Computed values

- Hg3Se2Cl2 in I2_13, Hg_Se center: r2SCAN+rVV10 with HSE06 band edges no-phonon line energy for electron trapping by the defect in charge state +1 1.46 eV, Franck-Condon shift dFC for capture of an electron by a center of charge +1 0.88 eV, average vibrational quantum for electron capture by a centre of charge +1 10 meV, classical barrier for nonradiative electron capture in the +1 charge state 0.09 eV, peak emission energy Eem for electron capture at charge +1 (if radiative) 0.57 eV, FWHM at 300 K of the luminescence from electron capture by a centre of charge +1 0.51 eV
- YNb3S6(10-11) slab in P6_3/mcm, outermost layer a half-occupied layer of Nb, subsurface S, S, Nb, S and Y: r²SCAN shift of the outer Nb atoms toward the vacuum, relative to the slab midplane -0.38 angstrom
- Ti5CN4 in R-3m, neutral V_N center, Wyckoff position 6c at (0, 0, 0.1), N-rich limit: r²SCAN defect formation enthalpy ΔHf 2.94 eV
- W0.744Hf0.256S2 in R3m, random alloy: r2SCAN+rVV10 (remark: The semilocal gap was 0.11 eV narrower at other k-points than at the end members' valleys, so the gap is too wide by about that) heat of mixing 65.3 meV atom⁻¹, regular-solution interaction parameter 1.027 eV per shared site, theoretical density 7.22 g cm⁻³, (V − V_Vegard)/V_Vegard -1.1 %
- GeO in Pca2_1, C_O center: r2SCAN+rVV10 with HSE06 band edges (remark: further charges may be stable) E(−1/−2) - E_VBM 1.37 eV, E_CBM - E(−1/−2) 1.34 eV
- monoclinic GaTe in C2/m, Se_Te center, Wyckoff position 4i (0.34, 0, 0.32), at the chemical potential limit that most favours the defect: r2SCAN+rVV10 with HSE06 band edges formation energy with the Fermi level at midgap 0.09 eV
- In0.631Ga0.369P in F-43m, random alloy: r2SCAN+rVV10 ΔHf -0.39 eV atom⁻¹
- Mo3Ge0.5Ga0.5 in Pm-3n, random substitutional alloy: r²SCAN average molybdenum–germanium nearest-neighbour (NN) separation 2.76 angstrom, average molybdenum–gallium nearest-neighbour (NN) separation 2.76 angstrom